Q: What does r²SCAN+rVV10 give for C14H13N4O6V in P-1?
A: The number of 3d electrons per vanadium atom in filled states is 3.0, the barycentre of the filled part of the V 3d band referenced to the valence band edge E_v is -4.25 eV, the number of 2p electrons per carbon atom in filled states is 2.7, the barycentre of the filled part of the C 2p band referenced to the valence band edge E_v is -5.40 eV, the number of 2p electrons per oxygen atom in filled states is 4.5 and the barycentre of the filled part of the O 2p band referenced to the valence band edge E_v is -4.09 eV.

Q: What does r2SCAN meta-GGA give for ZrTaSn in I4/mmm?
A: The number of 5p electrons per tin atom in filled states is 3.0 and the Sn 5p-band center vs. E_F (occupied states) is -2.91 eV.

Q: What does r²SCAN+U give for AgMn3(BO3)4 in R32?
A: The number of 4d electrons per silver atom in filled states is 9.8, the Ag 4d-band center vs. E_F (occupied states) is -1.54 eV, the number of 3d electrons per manganese atom in filled states is 4.8, the Mn 3d-band center vs. E_F (occupied states) is -4.86 eV, the number of 2p electrons per boron atom in filled states is 1.0 and the B 2p-band center vs. E_F (occupied states) is -6.09 eV.

Q: What does r2SCAN meta-GGA give for K₂LiPt₂O₆ in C2/m?
A: The number of 3p electrons per potassium atom in filled states is 5.9, the K 3p-band center vs. E_F (occupied states) is -12.90 eV, the number of 5d electrons per platinum atom in filled states is 7.5, the Pt 5d-band center vs. E_F (occupied states) is -3.90 eV, the number of 2p electrons per oxygen atom in filled states is 4.9 and the O 2p-band center vs. E_F (occupied states) is -3.18 eV.

Q: What does r2SCAN meta-GGA give for Y₂NiPt in Pmn2₁?
A: The number of 4d electrons per yttrium atom in filled states is 2.0, the Y 4d-band center vs. E_F (occupied states) is -2.34 eV, the number of 3d electrons per nickel atom in filled states is 8.9, the Ni 3d-band center vs. E_F (occupied states) is -1.53 eV, the number of 5d electrons per platinum atom in filled states is 9.0 and the Pt 5d-band center vs. E_F (occupied states) is -3.77 eV.

Q: What does r2SCAN meta-GGA give for La2Mg2Sn3 in C2/m?
A: The number of 5p electrons per tin atom in filled states is 3.4 and the Sn 5p-band center vs. E_F (occupied states) is -1.50 eV.

Q: What does r2SCAN meta-GGA give for NaGa(SO₄)₂ in C2/m?
A: The number of 2p electrons per oxygen atom in filled states is 4.9 and the barycentre of the filled part of the O 2p band referenced to the valence band edge E_v is -3.05 eV.

Task: estimate the r2SCAN meta-GGA result for CaCo2Si2N in I4/mmm.
Answer: number of 3d electrons per cobalt atom in filled states 8.1, Co 3d-band center vs. E_F (occupied states) -1.96 eV, number of 3p electrons per silicon atom in filled states 2.6, Si 3p-band center vs. E_F (occupied states) -4.15 eV, number of 2p electrons per nitrogen atom in filled states 4.6 and N 2p-band center vs. E_F (occupied states) -5.02 eV

Q: What does r²SCAN+rVV10 give for C₂₅H₃₀Ag₂B₂F₈N₁₀O₂ in P1?
A: The number of 2p electrons per oxygen atom in filled states is 4.7, the barycentre of the filled part of the O 2p band referenced to the valence band edge E_v is -4.37 eV, the number of 2p electrons per nitrogen atom in filled states is 3.4, the barycentre of the filled part of the N 2p band referenced to the valence band edge E_v is -4.94 eV, the number of 1s electrons per hydrogen atom in filled states is 0.6 and the barycentre of the filled part of the H 1s band referenced to the valence band edge E_v is -6.18 eV.

Q: What does r²SCAN+rVV10 give for Cs₃Sc₂NpTe₆ in C2/m?
A: The number of 5p electrons per cesium atom in filled states is 6.0, the barycentre of the filled part of the Cs 5p band referenced to the valence band edge E_v is -9.35 eV, the number of 3d electrons per scandium atom in filled states is 1.6, the barycentre of the filled part of the Sc 3d band referenced to the valence band edge E_v is -2.20 eV, the number of 6d electrons per neptunium atom in filled states is 2.0 and the number of 5f electrons per neptunium atom in filled states is 4.2.

Q: What does r²SCAN+U give for ZnFeIrO₆ in P-31c?
A: The number of 3d electrons per zinc atom in filled states is 9.9, the barycentre of the filled part of the Zn 3d band referenced to the valence band edge E_v is -5.01 eV, the number of 3d electrons per iron atom in filled states is 5.6, the barycentre of the filled part of the Fe 3d band referenced to the valence band edge E_v is -6.03 eV, the number of 5d electrons per iridium atom in filled states is 6.1 and the barycentre of the filled part of the Ir 5d band referenced to the valence band edge E_v is -5.08 eV.

Q: What does r2SCAN meta-GGA give for Hf₂Rh₃Ir₃ in Pmmm?
A: The number of 5d electrons per hafnium atom in filled states is 3.0, the Hf 5d-band center vs. E_F (occupied states) is -3.09 eV, the number of 4d electrons per rhodium atom in filled states is 8.2, the Rh 4d-band center vs. E_F (occupied states) is -2.70 eV, the number of 5d electrons per iridium atom in filled states is 7.9 and the Ir 5d-band center vs. E_F (occupied states) is -2.96 eV.